Calculated properties

formula & space group & system & functional & result & measured \\
\hline
monoclinic CuAl2Ge2As5 & C2, no. 5 & gap: HSE06, wavelength: 589, thickness: 500 & an independent-particle absorption spectrum (r2SCAN+rVV10, shifted to HSE06's gap) & calculated absorption onset relative to the band gap 0.20 eV; n(589 nm) 4.65; Δn at 589 nm 0.429 & - \\
triclinic PtSc6Cl10 & P-1, no. 2 & gap: G0W0, wavelength: 589, thickness: 30 & an independent-particle absorption spectrum (r2SCAN+rVV10, shifted to G0W0's gap) & calculated absorption onset relative to the band gap 0.16 eV; n(589 nm) 2.65; Δn at 589 nm 0.374 & - \\
monoclinic RbNbO2Cl2 & P21/m, no. 11 & gap: HSE06, wavelength: 589, thickness: 500 & an independent-particle absorption spectrum (r2SCAN+rVV10, shifted to HSE06's gap) & calculated absorption onset relative to the band gap 0.16 eV; spread in the absorption edge across light polarizations 0.70 eV; absorption coefficient at 589 nm 0.00 per μm; photovoltaic efficiency limit for an absorber thickness of 500 nm 0.3 %; n(589 nm) 1.98; Δn at 589 nm 0.140 & - \\
hexagonal actinium trichloride (AcCl3) & P63/m, no. 176 & gap: HSE06, wavelength: 589, thickness: 500 & an independent-particle absorption spectrum (r2SCAN+rVV10, shifted to HSE06's gap) & calculated absorption onset relative to the band gap 0.55 eV; spread in the absorption edge across light polarizations 0.18 eV; absorption coefficient at 589 nm 0.00 per μm; photovoltaic efficiency limit for an absorber thickness of 500 nm 0.0 %; n(589 nm) 1.86; Δn at 589 nm 0.030 & - \\
orthorhombic Ba2HgAs2 & Pmmn, no. 59 & gap: HSE06, wavelength: 1310, thickness: 500 & an independent-particle absorption spectrum (r2SCAN, shifted to HSE06's gap) & calculated absorption onset relative to the band gap 0.36 eV; spread in the absorption edge across light polarizations 0.52 eV; absorption coefficient at 1310 nm 0.93 per μm; photovoltaic efficiency limit for an absorber thickness of 500 nm 15.6 %; n(1310 nm) 3.71; Δn at 1310 nm 1.516 & - \\
Rb2Te2 & Pbam & gap: HSE06, wavelength: 500, thickness: 500 & an independent-particle absorption spectrum (r2SCAN+rVV10, shifted to HSE06's gap) & calculated absorption onset relative to the band gap 0.59 eV; spread in the absorption edge across light polarizations 1.09 eV; absorption coefficient at 500 nm 45.13 per μm; photovoltaic efficiency limit for an absorber thickness of 500 nm 13.5 %; n(500 nm) 3.27; Δn at 500 nm 2.136 & - \\
monoclinic gallium(II) telluride & - & gap: HSE06, wavelength: 589, thickness: 500 & an independent-particle absorption spectrum (r2SCAN+rVV10, shifted to HSE06's gap) & calculated absorption onset relative to the band gap 0.30 eV; spread in the absorption edge across light polarizations 0.50 eV; absorption coefficient at 589 nm 2.70 per μm; photovoltaic efficiency limit for an absorber thickness of 500 nm 22.1 %; n(589 nm) 3.48; Δn at 589 nm 0.147 & - \\
orthorhombic niobium oxydichloride (NbOCl2) & Fddd, no. 70 & gap: HSE06, wavelength: 420, thickness: 500 & an independent-particle absorption spectrum (r2SCAN+rVV10, shifted to HSE06's gap) & calculated absorption onset relative to the band gap 0.15 eV; n(420 nm) 2.63; Δn at 420 nm 0.993 & - \\
cubic magnesium silicide (Mg2Si) & Fm-3m, no. 225 & - & an independent-particle absorption spectrum (r2SCAN, shifted to G0W0's gap) & calculated absorption onset relative to the band gap 1.90 eV & - \\
tetragonal NaPbSeBr & P4/nmm, no. 129 & gap: HSE06, wavelength: 589, thickness: 500 & an independent-particle absorption spectrum (r2SCAN, shifted to HSE06's gap) & calculated absorption onset relative to the band gap 0.01 eV; spread in the absorption edge across light polarizations 0.24 eV; absorption coefficient at 589 nm 8.49 per μm; photovoltaic efficiency limit for an absorber thickness of 500 nm 30.8 %; n(589 nm) 3.57; Δn at 589 nm 1.434 & - \\
rhombohedral perovskite cesium germanium tribromide & - & gap: G0W0, wavelength: 1550, thickness: 500 & an independent-particle absorption spectrum (r2SCAN+rVV10, shifted to G0W0's gap) & calculated absorption onset relative to the band gap 0.08 eV; n(1550 nm) 2.17; Δn at 1550 nm 0.021 & - \\
monoclinic Ba2SbO4 & C2/m, no. 12 & gap: HSE06, wavelength: 589, thickness: 500 & an independent-particle absorption spectrum (r2SCAN, shifted to HSE06's gap) & calculated absorption onset relative to the band gap 0.74 eV; n(589 nm) 2.44; Δn at 589 nm 0.403 & - \\
zinc silicate-II & - & gap: HSE06, wavelength: 589, thickness: 500 & an independent-particle absorption spectrum (r2SCAN, shifted to HSE06's gap) & calculated absorption onset relative to the band gap 0.25 eV; n(589 nm) 1.75; Δn at 589 nm 0.015 & Zn2SiO4 (phase not stated): size of the birefringence = 0.009 (at 589 nm, biaxial form); Zn2SiO4 (willemite, R-3): refractive index = 1.69 (at 589 nm, single value) \\
tetragonal MgIn2SnP4 & I-4, no. 82 & gap: G0W0, wavelength: 589, thickness: 500 & an independent-particle absorption spectrum (r2SCAN+rVV10, shifted to G0W0's gap) & calculated absorption onset relative to the band gap 0.05 eV; spread in the absorption edge across light polarizations 0.06 eV & - \\
NaMg4GaP4 & C2/m & gap: HSE06, wavelength: 589, thickness: 500 & an independent-particle absorption spectrum (r2SCAN, shifted to HSE06's gap) & calculated absorption onset relative to the band gap 0.89 eV; n(589 nm) 3.06; Δn at 589 nm 0.133 & - \\
orthorhombic TlNbWO6 & Ima2, no. 46 & gap: HSE06, wavelength: 589, thickness: 500 & an independent-particle absorption spectrum (r2SCAN, shifted to HSE06's gap) & calculated absorption onset relative to the band gap 0.08 eV; spread in the absorption edge across light polarizations 0.12 eV; absorption coefficient at 589 nm 0.00 per μm; photovoltaic efficiency limit for an absorber thickness of 500 nm 0.0 %; n(589 nm) 2.28; Δn at 589 nm 0.147 & - \\
rhombohedral GaAlSe2 & R3m, no. 160 & gap: HSE06, wavelength: 589, thickness: 500 & an independent-particle absorption spectrum (r2SCAN, shifted to HSE06's gap) & calculated absorption onset relative to the band gap 0.59 eV; spread in the absorption edge across light polarizations 1.00 eV; absorption coefficient at 589 nm 0.00 per μm; photovoltaic efficiency limit for an absorber thickness of 500 nm 10.9 %; n(589 nm) 2.83; Δn at 589 nm 0.007 & - \\
orthorhombic CsYHgTe3 & Cmcm, no. 63 & gap: own, wavelength: 2000, thickness: 500 & r2SCAN+rVV10 & calculated absorption onset relative to the band gap 0.19 eV; calculated EP at the smallest direct gap 1.10 eV; spread in the absorption edge across light polarizations 0.37 eV; absorption coefficient at 2000 nm 0.00 per μm; photovoltaic efficiency limit for an absorber thickness of 500 nm 28.0 %; n(2000 nm) 2.82 & - \\
tetragonal chromous chloride (CrCl2) & P42/mnm, no. 136 & gap: HSE06, wavelength: 589, thickness: 500 & an independent-particle absorption spectrum (r2SCAN+rVV10, shifted to HSE06's gap) & calculated absorption onset relative to the band gap 0.04 eV; spread in the absorption edge across light polarizations 0.00 eV; absorption coefficient at 589 nm 0.00 per μm; photovoltaic efficiency limit for an absorber thickness of 500 nm 1.2 %; n(589 nm) 1.97; Δn at 589 nm 0.014 & - \\
monoclinic SbBO3 & P21, no. 4 & gap: HSE06, wavelength: 589, thickness: 500 & an independent-particle absorption spectrum (r2SCAN, shifted to HSE06's gap) & calculated absorption onset relative to the band gap 0.06 eV; spread in the absorption edge across light polarizations 0.38 eV; absorption coefficient at 589 nm 0.00 per μm; photovoltaic efficiency limit for an absorber thickness of 500 nm 0.0 %; n(589 nm) 1.96; Δn at 589 nm 0.221 & - \\
orthorhombic MgCdGeSe4 & Pnma, no. 62 & gap: G0W0, wavelength: 589, thickness: 500 & an independent-particle absorption spectrum (r2SCAN, shifted to G0W0's gap) & calculated absorption onset relative to the band gap 0.45 eV; n(589 nm) 2.72; Δn at 589 nm 0.168 & - \\
triclinic KNaBe2F6 & P1, no. 1 & gap: HSE06, wavelength: 589, thickness: 500 & an independent-particle absorption spectrum (r2SCAN+rVV10, shifted to HSE06's gap) & calculated absorption onset relative to the band gap 0.36 eV; spread in the absorption edge across light polarizations 0.33 eV; absorption coefficient at 589 nm 0.00 per μm; photovoltaic efficiency limit for an absorber thickness of 500 nm 0.0 %; n(589 nm) 1.32; Δn at 589 nm 0.002 & - \\
TlNi2S3 & R-3m & gap: HSE06, wavelength: 589, thickness: 500 & an independent-particle absorption spectrum (r2SCAN+rVV10, shifted to HSE06's gap) & calculated absorption onset relative to the band gap 0.10 eV; n(589 nm) 4.42; Δn at 589 nm 0.050 & - \\
chalcopyrite cadmium silicon arsenide & I-42d, no. 122 & gap: HSE06, wavelength: 589, thickness: 500 & an independent-particle absorption spectrum (r2SCAN+rVV10, shifted to HSE06's gap) & calculated absorption onset relative to the band gap 0.26 eV; spread in the absorption edge across light polarizations 0.29 eV; absorption coefficient at 589 nm 2.99 per μm; photovoltaic efficiency limit for an absorber thickness of 500 nm 24.8 %; n(589 nm) 3.89; Δn at 589 nm 0.021 & - \\